Simulation summary

Ba2BiTaO6 [C2/m], +0.75% uniaxial strain along [001] / DFT-LDA / E(ε) − E(0): 0.483 meV per atom / axial stress under uniaxial loading (tensile positive): 1.360 GPa
CsLiZrF6 (cesium lithium zirconium fluoride) [P312, No. 149], -1.5% biaxial strain in the (0001) plane / PET-MAD-S 1.6 (machine-learned potential) / E(ε) − E(0): 1.357 meV per atom / mean in-plane normal stress in the tension-positive convention: -0.776 GPa
tetradymite-type Sb2SeTe2 [R-3m, No. 166], +3.6% shear strain between [1-100] and [0001] / r2SCAN+D3(BJ) / E(ε) − E(0): 1.905 meV per atom / shearing stress: 0.491 GPa
SbOBr (antimony oxybromide) [P4/nmm, No. 129], +4.5% biaxial strain in the (001) plane / rev-vdW-DF2 / E(ε) − E(0): 34.69 meV per atom / mean in-plane normal stress in the tension-positive convention: 5.878 GPa
Ge6Si3C [R3m, No. 160], -1.2% biaxial strain in the (0001) plane / PET-MAD-S 1.6 (machine-learned potential) / E(ε) − E(0): 3.242 meV per atom / mean in-plane normal stress in the tension-positive convention: -2.266 GPa
Pb2Zr3O8 (lead zirconium oxide) [C2/m, No. 12], +1% biaxial strain in the (010) plane / PET-MAD-S 1.6 (machine-learned potential) / E(ε) − E(0): 1.159 meV per atom / mean in-plane normal stress in the tension-positive convention: 1.147 GPa
C6H11NO5 [P1, No. 1], +1.5% uniaxial strain along [010], other dimensions held / rVV10 / E(ε) − E(0): 0.289 meV per atom / axial stress under uniaxial loading (tensile positive): 0.731 GPa
Sb2InSn [P4/mmm, No. 123], -3% biaxial strain in the (001) plane, other dimensions held / PBEsol+D3(BJ)-ATM+SOC (remark: doubtful) / E(ε) − E(0): 30.96 meV per atom